DFT results

NbTiGe$_2$ (Pmm2); PBE; DOS within ~0.2 eV of E$_F$: 0.525 states/eV per atom; ⟨v$_F$⟩: 5.129 10⁵ m/s